{"compound": "orthorhombic TiNbSi₂", "space_group": "Immm", "method": "DFT-r2SCAN", "DOS near E_F (about ±0.4 eV) [states/eV per atom]": 0.461}